rev-vdW-DF2 gives an ordered monolayer of the amine C4H11N (R-NH2 → RNH2*, R = butyl) on bare WC(0001), ending in W (Γ = 3.9 molecules nm⁻², 2/cell) (remark: not checked against measurements) a reaction energy per molecule relative to the uncoated surface and gas-phase molecules (negative = favorable) of -1.45 eV, a monolayer formation energy per unit area from the uncoated surface and the gas (negative if favourable) of -5.7 eV/nm² and a work function of the surface without the monolayer of 5.12 eV. LAK on r2SCAN geometries gives a Zn atom (neighbours O at 1.93, 1.93 and 2.08 Å; nearest metal Ga at 2.81 Å; 2.14 Å from the defect) at an O vacancy with one H 2.0 Å away (charge 0; as H on metal; the missing O was bonded to 2 Ga and 1 Zn; the metals nearest to the vacant site are Ga at 1.6 Å, Zn at 2.1 Å, Ga at 2.3 Å, Ga at 3.1 Å and Zn at 3.1 Å) in amorphous In-Ga-Zn oxide (In:Ga:Zn = 1:2:1) (remark: not checked against measurements; a learned potential made the glass; the isotropic part lacks core polarization; this form is never the stable one in HSE06) an A_iso(⁶⁷Zn) of 216 MHz, a principal ⁶⁷Zn hyperfine coupling constant of smallest magnitude of 204 MHz, an intermediate-magnitude principal component of the zinc-67 hyperfine interaction of 208 MHz and a largest-magnitude ⁶⁷Zn A-tensor principal component of 237 MHz. r²SCAN predicts that an O atom (bonded to 2 In and 2 Ga; 2.50 Å from the defect) at an O vacancy with one H 2.1 Å away (charge -1; as H on metal; the missing O was bonded to 1 In and 3 Zn; the metals nearest to the vacant site are Zn at 1.6 Å, Zn at 1.9 Å, In at 2.0 Å, Zn at 2.7 Å and Zn at 3.3 Å) in amorphous 3:1:1 indium-gallium-zinc oxide (remark: not checked against measurements; a learned potential made the glass; it may ionize in a larger cell; metals trap two of the electrons, and in HSE06 such forms are almost never as stable as charge +1; without the cell's charged background, about 0.2 eV higher per unit of positive charge; with the core hole its sign may differ) has an O 1s binding energy shift in the initial-state approximation, relative to the O mean in the pristine film of 0.30 eV and an initial-state contribution to the O 1s binding energy shift, referenced to the same atom with no defect present of -0.34 eV. HSE06 on r2SCAN geometries predicts that a Zn atom (with a share of the trapped electrons; neighbours O at 1.95, 2.03 and 2.05 Å; nearest metal Ga at 2.41 Å; 2.92 Å from the defect) at an O vacancy holding one H (charge -1; as H on metal; the missing O was bonded to 2 Ga and 2 Zn; nearest metals Zn at 1.3 Å, Ga at 1.9 Å, Ga at 2.4 Å, Zn at 2.5 Å and Zn at 2.9 Å) in amorphous 1:1:4 indium-gallium-zinc oxide (remark: such values missed their lab check; a learned potential made the glass; metals trap two of the electrons, and in HSE06 such forms are almost never as stable as charge +1) has a ⁶⁷Zn C_Q of 26.1 MHz and an electric field gradient asymmetry parameter of 0.38. r2SCAN+rVV10 gives the band of the bend of SiH bonded to Ge and two Si (2 modes per cell) at the reacting site before the step Br* + H* → HBr(g) (at two bonded surface atoms (Ge-Br and Ge-H)) on Si(110) covered with hydrogen except at the reacting site (A_cell = 1.3 nm²) a minimum harmonic wavenumber among the band's modes of 622 1/cm and a harmonic vibrational frequency of the band's highest mode of 631 1/cm. HSE06 predicts that gold on the zinc site in B4 zinc oxide (lowest-energy configuration for each charge state) (remark: not checked against measurements) has a lowest principal value of the force dipole tensor at defect charge q = 0 (positive when it dilates the crystal) of 3.5 eV, a middle principal value of the elastic dipole tensor P_ij at q = 0 (positive = expands the crystal) of 5.8 eV and a largest principal value of the elastic dipole tensor in charge state 0 (positive for lattice expansion) of 10.4 eV. r²SCAN gives an In atom (bonded to 5 O; 3.79 Å from the defect) at an O vacancy (charge 0; the missing O was bonded to 3 In; nearest metals In at 1.6 Å, In at 1.8 Å, In at 2.3 Å, Ga at 3.6 Å and In at 3.8 Å) in a-InGaO (In:Ga = 3:1) (remark: such values missed their lab check, which had only other elements; a learned potential made the glass) a ¹¹⁵In quadrupole coupling C_Q (eQV_zz/h) of -300 MHz and an electric field gradient asymmetry parameter of 0.56. HSE06 gives hafnium on the lithium site in ferroelectric lithium tantalate in R3c, #161 (remark: spin-orbit coupling matters here, and is left out; less sure for a partly filled d or f shell; the host's gap is unsure) an E_CBM - E(+3/+2) of 0.26 eV. r²SCAN predicts that an O atom (bonded to 1 In and 2 Ga; 1.77 Å from the defect) at interstitial H (charge +1; as a hydroxyl; nearest metals Ga at 2.5 Å, In at 2.6 Å, Ga at 2.6 Å, In at 2.7 Å and In at 2.9 Å) in a-InGaO (In:Ga = 1:2) (remark: not checked against measurements; a learned potential made the glass; without the cell's charged background, about 0.2 eV higher per unit of positive charge; with the core hole its sign may differ) has an O 1s binding energy shift in the initial-state approximation, relative to the O mean in the pristine film of 0.82 eV and an initial-state contribution to the O 1s binding energy shift, referenced to the same atom with no defect present of 0.20 eV. HSE06 gives the vacancy-carbon pair (Va_B–C_B) in cubic boron nitride (charge 0, spin 1, about Cs symmetry, nucleus: N with 3 B at 1.51 to 1.52 Å, 2.75 Å from the atom with the most spin, mean of 2 alike) a ¹⁴N HFC principal value A_ii (lowest in magnitude) of 11.8 MHz, a nitrogen-14 hyperfine interaction tensor eigenvalue with the middle absolute value of 12.2 MHz, an A(¹⁴N) principal value (largest in magnitude) of 55.2 MHz and a core contribution to A_iso(¹⁴N) of -14.3 MHz. LAK on r2SCAN geometries gives an In atom (bonded to 5 O; 3.95 Å from the defect) at an O vacancy holding two H (charge +2; as one H on metal and a hydroxyl; the missing O was bonded to 2 In and 2 Zn; nearest metals In at 2.1 Å, Zn at 2.1 Å, Zn at 2.4 Å, In at 2.8 Å and Zn at 3.0 Å) in a-InZnO (In:Zn = 1:2) (remark: such values missed their lab check, which had only other elements; a learned potential made the glass) a ¹¹⁵In quadrupole coupling C_Q (eQV_zz/h) of -237 MHz. rev-vdW-DF2 predicts that the reaction Ni(tmeda)Cl* + AlH(CH3)2Cl* → Ni(tmeda)(CH3)Cl* + AlH(CH3)Cl* on Al-terminated NiAl(100) (tmeda: tetramethylethylenediamine) (remark: this method missed its lab check; a bond is so stretched that an adsorbate may be little more than its pieces; only an estimate, as no saddle converged) has an E_act vs. separately adsorbed reactants of 0.90 eV. HISS gives O_i in a-In-Zn-O (In:Zn = 1:1) (Fermi energy at E_C, chemical potential set by ½O2) (remark: a learned potential made the glass; not checked against measurements, and a related check on crystals missed) a standard deviation of the site-dependent formation energy for the charge state q = 0 of 0.15 eV. r²SCAN predicts that N on O's site next to N on O's site in alpha-quartz GeO2 in P3121 (charge +1, C1 symmetry, local vibrational mode: the 2nd highest of 5, in a phonon gap) has a mode KE fraction on one nearby O of 0.30, an E_kin(atom)/E_kin(mode) for the other of the two N atoms in the defect of 0.25, a fraction of the mode's kinetic energy on one of the two N atoms of the defect of 0.24, a kinetic energy distribution (KED) fraction for one germanium atom 1.96 Å from the defect's nitrogen of 0.04 and an angle between the c axis and the displacement of the other of the two N atoms in the defect of 52 degrees. CCSD(T)//ωB97X-D3(BJ) gives the ligand-exchange pathway from MoBr4 + SiCl4 to MoBr3Cl + SiBrCl3 in the gas phase (remark: not checked against measurements) a reaction enthalpy ΔH_r (298 K) of 16.8 kJ/mol. r2SCAN+rVV10 gives the reaction O-H* + O-InMe2* → (O)2InMe* + CH4 (later ligand exchange; following O-H* + InMe3 → O-InMe2* + CH4; the grafted In is bonded to one O and one OH of the surface) on hydroxylated monoclinic HfO2(-111), with 2.3 terminal OH and 2.3 bridging OH per nm² (1.31 nm² cell) (remark: not checked against measurements) a reaction energy ΔE with the products at infinite separation of 0.59 eV, a reaction energy to the adsorbed products, before desorption of 0.34 eV and a volatile by-product desorption energy of 0.25 eV. HISS predicts that a Si dangling bond (backed by two Ge and one Si) near the interface of HfO2/SiO2 on Si0.75Ge0.25(001) strained to Si (0.6 Å into the Si0.75Ge0.25 from interface 4, the lower (001) face of Si0.75Ge0.25 against SiO2, total charge 0, reaction: Si-H + H2O → Si-OH + H2) (remark: one path at one site in one model; not checked against measurements) has an initial-state energy E_IS referenced to the isolated neutral passivated dangling bond and H2O(g) of 0.39 eV, an energy of the transition state with respect to a lone neutral passivated site and a free H2O molecule of 2.21 eV and a relative energy of the final state (zero = neutral passivated site alone + H2O gas) of 0.27 eV. r2SCAN+rVV10 gives the reaction O-H* + Nb(OEt)5 → O-Nb(OEt)4* + EtOH (first ligand exchange) on α-cristobalite SiO2(101) surface with 4.9 single silanol groups/nm² (lateral cell size 1.63 nm²) (remark: not checked against measurements) an adsorption energy E_ads of the reactant (negative = exothermic) of -1.60 eV, a reaction energy with reactants and products at infinite separation of -0.93 eV, a reaction energy from separated reactants to separated products at the most favorable site found of -1.39 eV, an energy of the adsorbed products relative to the separated reactants, prior to desorption of -1.96 eV and a volatile by-product desorption energy of 1.03 eV. harmonic transition-state theory on rev-vdW-DF2 predicts that N2H4(ads) → NH2NH(ads) + H(ads) on Mo(321) at a NH precoverage of 12.6 nm⁻² (lateral cell area: 1.11 nm²) (remark: this method missed its lab check on clean surfaces' barriers) has a log₁₀ of the forward rate constant k_f (s⁻¹) at 200 °C of 7.0, a log₁₀ of the forward rate constant k_f (s⁻¹) at 300 °C of 8.1, a log₁₀ of the forward rate constant k_f (s⁻¹) at 400 °C of 8.8 and a 300 °C reverse rate constant per site at unit coverages, log10(k/s⁻¹) of -2.5. HSE06 gives Ca on Al's site next to Cl on O's site in alpha-Al2O3 in R-3c (charge +1, spin 1/2, about C1 symmetry, nucleus: Ca with 7 O at 2.09 to 2.86 Å and 1 Cl at 2.51 Å, part of the defect, 4.0 Å from the atom with the most spin) a quadrupole coupling constant e²qQ/h of ⁴³Ca of -5.25 MHz, an asymmetry parameter η of 0.22, a spin density integrated over the atom's Voronoi cell of 0.016 electrons, a s contribution to the site's PAW-sphere spin magnetisation of 0.003 electrons, a p contribution to the site's PAW-sphere spin magnetisation of 0.006 electrons and an integrated d spin density inside the atomic PAW sphere of 0.011 electrons. rev-vdW-DF2 predicts that the band of the antisymmetric Mo-F stretch of F bonded to Mo and Ru (the higher in wavenumber of 2 such; one mode per cell) at the reacting site after the step MoF6 → MoF5* + F* on pristine Ru(0001) (A_cell = 1.0 nm²) (remark: not checked against measurements; the product may have lower forms) has an infrared intensity per cell for polarization perpendicular to the surface of 0.0 km/mol. HSE06 predicts that Pd migration by the interstitial mechanism in zinc-blende GaAs in F-43m (path: the lowest for long-range travel, charge 0) (remark: an unconfirmed saddle) has a migration energy barrier of 0.08 eV. RPBE//rev-vdW-DF2 predicts that Sc(acac)3 adsorbed on Al/Sc-terminated Al3Sc(111) precovered with 6.9 H per nm² (2.03 nm² cell, acac: acetylacetonate) (remark: the same calculation in rev-vdW-DF2 missed its lab check on clean surfaces; the search may have missed a lower arrangement of the layer) has an adsorption energy ΔE_ads (exothermic negative) of 1.48 eV and a weakening of adsorption relative to the clean surface (positive if weaker) of 0.77 eV. G0W0@ωB97X-D3(BJ)//ωB97X-D3(BJ) gives gaseous W(NtBu)(NMe2) (name: (tert-butylimido)(dimethylamido)tungsten) (remark: not checked against measurements; a ground state's spin is unsure) a BE of occupied level 7 (levels counted from the highest, degeneracies grouped) of 9.1 eV, a BE of occupied level 8 (levels counted from the highest, degeneracies grouped) of 9.5 eV, a BE of occupied level 9 (levels counted from the highest, degeneracies grouped) of 9.8 eV, a BE of occupied level 10 (levels counted from the highest, degeneracies grouped) of 11.4 eV, a BE of occupied level 11 (levels counted from the highest, degeneracies grouped) of 11.9 eV and a BE of occupied level 12 (levels counted from the highest, degeneracies grouped) of 11.9 eV. r²SCAN predicts that zirconium on the magnesium site in ordered Mg0.25Zn0.75Se in P-43m, #215 (chemically ordered alloy) (remark: the spin is unsure) has a number of unpaired electrons per defect of charge +2 of 0.0, a number of unpaired electrons per defect of charge +1 of 1, a number of unpaired electrons per defect of charge 0 of 2, a local magnetic moment on the Zr atom in charge state +1, within its PAW sphere of 0.66 Bohr magnetons and a local magnetic moment on the Zr atom in charge state 0, within its PAW sphere of 1.18 Bohr magnetons. HSE06 gives the beryllium-iron pair (Be_i–Fe_Ga) in wurtzite gallium nitride in P6_3mc, #186 (charge +1, spin 2, about Cs symmetry, nucleus: Ga with 4 N at 1.92 to 1.96 Å, 2.98 Å from the atom with the most spin, mean of 2 alike) a ⁶⁹Ga nuclear quadrupole coupling eQV_zz/h of 6.40 MHz, an asymmetry parameter η of 0.44, a spin density integrated over the atom's Voronoi cell of 0.009 electrons, a s contribution to the site's PAW-sphere spin magnetisation of 0.002 electrons, a p contribution to the site's PAW-sphere spin magnetisation of 0.003 electrons and an integrated d spin density inside the atomic PAW sphere of 0.004 electrons. PBEsol on HSE06 geometries predicts that palladium on the tin site in rutile tin dioxide (charge +1, spin 1/2, about C2v symmetry, nucleus: Sn with 6 O at 2.06 to 2.09 Å, 4.87 Å from the atom with the most spin, mean of 4 alike) has a spin density integrated over the atom's Voronoi cell of 0.000 electrons. DD-PBE0 on r2SCAN geometries predicts that an interstitial Rh atom in Si-rich hydrogenated amorphous silicon nitride (a-SiN:H) containing 13 at.% H (charge q = +1, E_F − E_VBM = E_g/2, mean of the per-cell minimum-energy sites) (remark: not checked against measurements; the glass is a bond-switching model; the glass settled further in some cells) has a solution energy (atomic Rh reference) of -3.79 eV. HSE06 predicts that substitutional P at the S site in a freestanding 2H-MoS2 monolayer under a tensile biaxial strain of 4% (remark: a lower bound, as the guest's own compounds aren't counted; not checked against measurements) has a formation energy of the neutral defect under Mo-rich conditions, with P from black P of 0.39 eV and a formation energy of the neutral defect under S-rich conditions, with P from black P of 1.78 eV. r²SCAN gives one additional H atom incorporated in an amorphous TaC matrix (one simulation box, in the deepest energy well, surrounded by Ta at 1.93, 2.00 and 2.05 Å) (remark: a learned potential made the glass) an AIM charge of H of -0.62 e, an approximate volume change per added H atom of 3.1 Å3 and a displacement of the most displaced host atom (Ta) of 0.25 Å. G0W0@ωB97X-D3(BJ)//ωB97X-D3(BJ) predicts that gaseous Al(NMe2) (name: (dimethylamido)aluminium) has a BE of occupied level 1 (levels counted from the highest, degeneracies grouped) of 8.4 eV. r²SCAN gives P63mc 4H-SiC with 2.78% V occupancy of the Si sublattice (1.3×10²¹ cm⁻³) (periodic array of neutral dopants, site beside 4 C (quasi-cubic), at the undoped r2SCAN lattice, lowest competing form, site symmetry 3m) (remark: not checked against measurements) an energy relative to the preferred form with site symmetry m of 0.11 eV, a mean NN distance d_NN of V of 1.966 Å, a shortest distance from V to an atom in its first coordination shell of 1.960 Å, a longest V nearest-neighbor bond length of 1.985 Å, a displacement Δr of V relative to the host lattice site of 0.04 Å and a magnetic moment per impurity atom of 1 Bohr magnetons.